Computed values

* polar orthorhombic (Pca21) HfO2 with In on 6.25% of the cation sites and compensating vacancies on 1.56% of the O sites, (111) film at 0% biaxial strain, one quasi-random Hf30In2O63 cell: r2SCAN+rVV10 effective coordination number of In 6.1, mean bond length of In 2.180 Å, effective coordination number of Hf 6.7, mean bond length of Hf 2.129 Å, effective coordination number of O 3.4, mean bond length of O 2.131 Å